First-principles data

amorphous Ga₂O₃, Ga atom (bonded to 4 O; 2.95 Å from the defect) at interstitial H (charge -1; as a hydroxyl; nearest metals Ga at 2.6 Å, Ga at 2.6 Å, Ga at 2.8 Å, Ga at 2.9 Å and Ga at 3.1 Å) / r2SCAN (remark: not checked against measurements; a learned potential made the glass; metals trap two of the electrons, and in HSE06 such forms are almost never as stable as charge +1; includes a lasting rearrangement of the glass; without the cell's charged background, about 0.2 eV higher per unit of positive charge; with the core hole its sign may differ) / initial-state gallium 1s core-electron binding energy minus its mean value in the film without defects: 0.37 eV / Ga 1s binding energy shift in the initial-state approximation, relative to the same atom without the defect: 0.26 eV
aqueous [ZnF4]²⁻, tetrahedral, singlet / ωB97M-V/SMD//B3LYP-D4 with no outer waters / E_HOMO: -10.959 eV / lowest unoccupied MO energy (orbital may be spatially diffuse): 0.980 eV / ΔG_solv (implicit solvent): -882.9 kJ mol⁻¹ / magnitude of the dipole moment with the center of mass as origin: 0.01 D
Na₂Tl intermetallic (C222₁), r2SCAN cell and atomic positions, with b > c > a / PBEsol + Boltzmann transport with a constant mean free path (remark: the same calculation in r2SCAN missed its lab check) / ordinary low-field Hall coefficient RH for B ∥ a at 295 K (negative for electrons): 34.1 ×10⁻¹⁰ m³/C / ordinary Hall coefficient R0 at 295 K in a weak field parallel to b (negative for electron-like carriers): -70.1 ×10⁻¹⁰ m³/C / normal Hall coefficient at 295 K in a weak magnetic field parallel to c (negative for n-type conduction): -70.2 ×10⁻¹⁰ m³/C / direction-averaged ordinary low-field Hall coefficient RH at 295 K (negative for electrons): -35.4 ×10⁻¹⁰ m³/C
gaseous IrO2I2, name: diiododioxoiridium / r2SCAN-D4//ωB97X-D3(BJ) (remark: not checked against measurements) / ionization energy (adiabatic, cation rearranged): 8.93 eV / adiabatic electron affinity (AEA): 3.74 eV
the gas-phase reaction Hf(CH3)2Cp2 + B(OH)(OSiH3)2 → Hf(OB(OSiH3)2)(CH3)2Cp + CpH, second reactant: a molecular model of boron's hydroxyl; surface modeled: silica / ωB97M-V//ωB97X-D3(BJ) (remark: not checked against measurements) / enthalpy of reaction at 298 K: 7.7 kJ mol⁻¹ / Gibbs free energy of the products relative to the reactants at 100 °C and 1 bar: 0.4 kJ mol⁻¹ / Gibbs free energy of the products relative to the reactants at 200 °C and 1 bar: -0.6 kJ mol⁻¹ / Gibbs free energy of the products relative to the reactants at 300 °C and 1 bar: -1.3 kJ mol⁻¹ / Gibbs free energy of the products relative to the reactants at 400 °C and 1 bar: -1.9 kJ mol⁻¹
amorphous HfO2 with 6.7 OH per nm², trichloro(cyclopentadienyl)hafnium adsorbed on a full inhibitor layer of (dimethylamino)trimethylsilane (bound by SiMe3(NMe2) + H* → SiC3H9* + C2H7N; 2.5 per nm²), less one molecule per cell,, 1.19 nm² cell / ωB97M-V//r2SCAN+rVV10 (remark: not checked against measurements; includes a rearrangement of the surface; one patch of a glass that a learned potential made) / molecular adsorption energy (negative if bound): -1.53 eV
unsupported 8-cation-layer ZrO₂ (110) slab cleaved from the cubic Fm-3m phase, bare surfaces / r2SCAN+rVV10 (remark: not checked against measurements; the film left that phase as it relaxed, and what it became depends on the search) / out-of-plane distance between metal-ion layers 1 and 2, numbered from each free surface and averaged over the two: 1.272 angstrom / out-of-plane distance between metal-ion layers 2 and 3, numbered from each free surface and averaged over the two: 2.317 angstrom / out-of-plane distance between metal-ion layers 3 and 4, numbered from each free surface and averaged over the two: 1.519 angstrom / out-of-plane distance between metal-ion layers 4 and 5, numbered from each free surface and averaged over the two: 2.086 angstrom
4H-silicon carbide, vacancy-vacancy pair (V_C–V_C), lowest-energy structure taken separately for each charge / r2SCAN (remark: not checked against measurements) / lowest principal value of the force dipole tensor at defect charge q = +1, Fermi level at the top of the valence band (positive when it dilates the crystal): -22.6 eV / intermediate principal value of the force dipole tensor (elastic dipole, positive for dilation of the crystal) in the +1 charge state, EF at the valence band top: -0.5 eV / P_max(q = +1, EF = E_VBM), largest eigenvalue of the elastic dipole tensor (positive = expansion): 12.8 eV